{"formula": "Al occupying Si sites at a symmetric tilt boundary in C11b MoSi2 (boundary plane (112), tilt axis [1-10])", "case": "1.22 solute atoms per nm²", "xc": "PBEsol + Landauer transport", "remark": "the same calculation in r2SCAN missed its lab check on pure metals' clean boundaries; may not be converged; sensitive to the cell, as the crystal has few channels", "excess specific resistance relative to the clean boundary [fΩ m²]": 2.6, "ASR (area-specific resistance) [fΩ m²]": 16.3, "average probability of electron reflection [%]": 70.1, "Landauer G/A [×10¹⁵ S/m²]": 0.04309}
{"formula": "180° polarization domain wall on (21-30) in wurtzite-structure BeO", "case": "an IDB* with a kink every 2½ cells, whose step moves those kinks, at -4% biaxial strain across the polar axis", "xc": "r2SCAN+rVV10", "remark": "not checked against measurements; small changes of the gap are unreliable", "calculated bandgap energy (of a single domain, on the supercell's k-mesh) [eV]": 9.02, "calculated bandgap energy (with the walls, on the supercell's k-mesh) [eV]": 9.07, "VBM position relative to the single-domain VBM [eV]": -0.04, "conduction band minimum relative to that of a single domain [eV]": 0.01}
{"formula": "decomposition of adsorbed Mo(C₆H₆)(CO)₃ to adsorbed Mo(CO)₃ and adsorbed C₆H₆ on Mo(110) with 11.4 preadsorbed O atoms per nm²", "case": "cell cross-section 1.75 nm^2", "xc": "optB88-vdW//rev-vdW-DF2", "remark": "the same calculation in rev-vdW-DF2 missed its lab check on clean surfaces' barriers; the layer has a lower arrangement that the search missed; the surface itself rearranges; the layer rearranges into a higher form than its reference, and a lower one may exist; only an estimate, as no saddle converged; the clean surface's cell may differ in width; the clean surface's value is doubtful", "change in apparent activation energy relative to the clean surface, both measured from the gas phase [eV]": 4.63}
{"formula": "displacement of 2 H2O from [TiO(H2O)5]²⁺(aq) by C6H8O7(aq) to form [Ti(C6H7O7)(OH)(H2O)3]²⁺(aq)", "case": "ligand, in any protonation state: citrate", "xc": "r2SCAN-D4/SMD//B3LYP-D4 with no outer waters", "remark": "not checked against measurements, and ωB97M-V/SMD's mean absolute error on binding constants is 8.1 log units", "log K value for the reaction at 25 °C": 2.7}
{"formula": "Ir", "sg": "Fm-3m, cubic", "case": "substitutional-interstitial Cu-C pair (Cu on the Ir site), 108-site supercell, 3.36 Å apart, sharing 3 host neighbours, C beside 6 Ir", "xc": "r2SCAN", "nearest C–Ir separation [Å]": 2.02}
{"formula": "O-vacancy defect near the interface of an amorphous HfO2 film on amorphous Al2O3", "case": "0.1 Å into the amorphous Al2O3 from interface 1, total charge 0, reaction: the O vacancy + H2 → 2 H on its cations", "xc": "RPBE", "remark": "one path at one site in one model; more than one step, with one saddle converged; a lower spin state wasn't relaxed; not checked against measurements", "transition-state energy relative to the isolated neutral site and gas-phase H2 [eV]": 1.07}
{"formula": "amorphous oxide of In and Zn in the atomic ratio 1:5", "case": "In atom (bonded to 5 O at 2.11 to 2.29 Å), defect-free, quenched sample 2", "xc": "r2SCAN", "remark": "such values missed their lab check, which had only other elements; a learned potential made the glass", "C_Q(¹¹⁵In) [MHz]": 161, "electric field gradient asymmetry parameter": 0.59}
{"formula": "InGaZnO4 quenched into the amorphous state at 3 K ps⁻¹", "case": "O atom (neighbours Zn at 1.97 Å (which has 4 O), In at 2.17 Å (6 O), Zn at 2.22 Å (5 O), In at 2.26 Å (6 O); 2.48 Å from the defect) with the most spin in its sphere at interstitial H (charge 0; as H on metal; nearest metals Zn at 1.7 Å, Zn at 1.8 Å, Ga at 2.9 Å, Zn at 3.4 Å and Zn at 3.5 Å)", "xc": "LAK on r2SCAN geometries", "remark": "a learned potential made the glass; this form is never the stable one in HSE06", "isotropic ¹⁷O hyperfine constant a_iso [MHz]": -43.0, "principal ¹⁷O HFCC (smallest in magnitude) [MHz]": -10.0, "¹⁷O hyperfine principal value (intermediate in magnitude) [MHz]": -10.0, "principal ¹⁷O hyperfine coupling constant of largest magnitude [MHz]": -110}
{"formula": "one Al atom on suspended single-layer 1T-TiS2 with a closest-spaced pair of V_S, one per face", "case": "where it lands, in a periodic sheet of 46 atoms", "xc": "r2SCAN+rVV10", "φ on the metal-atom side [eV]": 5.29}
{"formula": "Mo2N", "sg": "I41/amd, tetragonal", "case": "vacancy-assisted silver migration, on Mo's site, paired with a vacancy of Mo", "xc": "PBEsol on r2SCAN geometries", "remark": "the same calculation in r2SCAN missed its lab check; the host's order may not be its lowest; the perfect host can distort, which makes this less sure; may not be converged with the cell's size", "activation energy of diffusion at a fixed vacancy concentration [eV]": 2.95}
{"formula": "gas-phase dissociative electron attachment e⁻ + AlCl3(NMe3) → AlCl3⁻ + NMe3", "xc": "PBE0-D3(BJ)//ωB97X-D3(BJ)", "remark": "not checked against measurements", "0 K thermochemical limit for the reaction [eV]": 0.42}
{"formula": "rupture of the Si–N linkage of Si(OH)3–NH2 (a molecular model of silicon nitride) on reaction with the F⁻ ion in water", "case": "3 further explicit waters, etchant at 1 mol/L, associative path", "xc": "PBE0-D3(BJ)/SMD//B3LYP-D4", "remark": "this method missed its lab check", "relative Gibbs energy of intermediate 3 (adduct, 25 °C, separated reactants = 0) [kJ mol⁻¹]": 9.7, "TS4 Gibbs energy ΔG referenced to the separate reactants at 25 °C (Si–N bond rupture) [kJ mol⁻¹]": 19.0, "Gibbs free energy of the product complex relative to the separated reactants at 25 °C [kJ mol⁻¹]": -23.9}
{"formula": "Si", "case": "Au_{i}, charge 0, spin 1/2, about Td symmetry, nucleus: Si with 4 Si at 2.34 to 2.35 Å, 4.83 Å from the atom with the most spin, mean of 4 alike", "xc": "DD-PBE0 on HSE06 geometries", "remark": "this charge is never the stable one; probably depends on the cell's size; the isotropic part lacks core polarization", "isotropic part of the ²⁹Si hyperfine tensor [MHz]": -64.8, "anisotropic ²⁹Si hyperfine constant b (A∥ = a + 2b) [MHz]": -3.58}
{"formula": "α-SnO", "case": "B_{i}, with the pure elements as reservoirs", "xc": "HSE06", "remark": "an unsure finite-size correction; a lower state may be missing; not checked against measurements", "energy of defect formation with the Fermi level at the gap centre [eV]": 1.42, "stable charge state q at midgap EF [e]": 1, "formation energy at the VBM for charge state +1 [eV]": 1.25}
{"formula": "aqueous reaction HF + [Si(OH)3(OB(OH)3)]⁻ → [B(OH)4]⁻ + SiF(OH)3", "case": "undissociated molecules at 1 mol/L in pure water, no explicit solvent", "xc": "LC-ωPBE-D3(BJ)/SMD//B3LYP-D4", "remark": "ωB97M-V favors borates' fluorination far too much, to judge by measurements; the continuum hydrates HF too weakly; continuum solvation is poor at so high a charge", "ΔG of reaction (25 °C) [kJ mol⁻¹]": -22.4}
{"formula": "am-Ga2O3", "case": "Ga atom (bonded to 4 O; 3.07 Å from the defect) at interstitial H (charge -1; as H on metal; nearest metals Ga at 1.5 Å, Ga at 3.0 Å, Ga at 3.1 Å, Ga at 3.1 Å and Ga at 3.2 Å)", "xc": "r2SCAN", "remark": "not checked against measurements; a learned potential made the glass; usually not the lowest form at this charge; without the cell's charged background, about 0.2 eV higher per unit of positive charge; with the core hole its sign may differ", "Ga 1s BE shift (initial state only) vs. mean Ga BE of the defect-free film [eV]": 0.29, "initial-state ΔBE(Ga 1s) vs. the same atom without the defect [eV]": 0.08}
{"formula": "bare W(110)", "case": "one impact of a neutral 35 eV Ar atom, incident along the normal, aimed at a point 0.1 Å from the highest W atom, on a line that passes 0.10 Å from W at the top and 1.48 Å from W 2.1 Å below the top, slab at 0 K, depths below the host's highest atom, negative above it", "xc": "r2SCAN molecular dynamics", "remark": "one trajectory, not a mean", "kinetic energy of the target slab 33 fs into the simulation [eV]": 16.57, "kinetic energy of the target slab 40.4 fs into the simulation [eV]": 14.79, "kinetic energy of the target slab 47.6 fs into the simulation [eV]": 11.11, "kinetic energy of the target slab 54.7 fs into the simulation [eV]": 8.57, "kinetic energy of the target slab 99.4 fs into the simulation [eV]": 5.73, "kinetic energy of the target slab 309.4 fs into the simulation [eV]": 6.37}
{"formula": "gas-phase reaction SnMe4 → SnMe3 + Me", "xc": "a collision-limit estimate on CCSD(T)//PBE0-D3(BJ)", "remark": "not checked against measurements", "log10 of an upper bound on the high-pressure rate constant in s⁻¹ at 200 °C": -13.7, "log10 of an upper bound on the high-pressure rate constant in s⁻¹ at 300 °C": -8.1, "log10 of an upper bound on the high-pressure rate constant in s⁻¹ at 400 °C": -4.1}
{"formula": "unsupported (010) nanosheet comprising 6 cationic layers of orthorhombic Pca21-ZrO2", "case": "polar axis c, at +1.5% biaxial strain, bare", "xc": "r2SCAN+rVV10", "remark": "not checked against measurements; it may have no barrier to the lower form; only metastable", "film-center polar displacement along the bulk polar direction divided by the bulk polar displacement [%]": 118, "mid-film cation–anion polar displacement (in-plane magnitude) [Å]": 0.324, "out-of-plane cation–anion polar displacement magnitude δ⊥ at the film center [Å]": 0.000}
{"formula": "bare, unpassivated (001) surface of the C54 polymorph of TiSi2", "case": "F atom (bonded to Mo, and to 2 Ti of the surface) of intact adsorbed MoF6, coverage 0.64 per nm²", "xc": "RPBE ΔSCF on r2SCAN+rVV10 geometries", "remark": "its lab check passed, but had no case like this; the thin slab distorts; the surface is metastable, as it has a lower form; partly dissociated, with a bond stretched by over 18%; at best metastable, as a reacted form is lower; a bond of the surface opens", "F 1s binding energy (referenced to the Fermi level, calibrated to one measured line) [eV]": 685.17}
{"formula": "Zr5Sn3B", "sg": "P63/mcm, hexagonal", "case": "r2SCAN structure", "xc": "PBEsol", "(ρ₀λ)_a, constant mean free path [×10⁻¹⁶ Ω m²]": 43.9, "c-axis ρ₀λ figure of merit in the constant-mean-free-path approximation [×10⁻¹⁶ Ω m²]": 11.9, "product of bulk resistivity and electron mean free path ρ0λ (constant λ, conductivity averaged over directions) [×10⁻¹⁶ Ω m²]": 23.1}
{"formula": "amorphous oxide of Ga and Zn in the atomic ratio 1:2", "case": "O atom (bonded to 2 Ga and 1 Zn at 1.86 to 2.00 Å), defect-free, quenched sample 1", "xc": "LAK on r2SCAN geometries", "remark": "such values missed their lab check; a learned potential made the glass", "¹⁷O QCC (C_Q) [MHz]": 4.72}
{"formula": "AlH(CH3)2 adsorbed on Al-terminated θ-CuAl2(001)", "xc": "RPBE//rev-vdW-DF2", "remark": "the same calculation in rev-vdW-DF2 missed its lab check", "energy of adsorption (negative = exothermic) [eV]": -0.97, "ΔEf (vs. Al(s), CH4(g), H2(g)) [eV]": 0.84}
{"formula": "HfO2(001) (monoclinic, clean surface)", "case": "ordered monolayer of the sulfonic acid C4H10O3S (R-SO3H → RSO3* + H*, R = butyl, H* on a surface anion)", "xc": "BEEF-vdW on rev-vdW-DF2 geometries", "remark": "not checked against measurements; a small difference, which magnifies errors; at one density or more, includes a rearrangement of the surface", "incremental reaction energy per added molecule (2.53 → 3.79 nm⁻², negative if exothermic) [eV]": -1.8}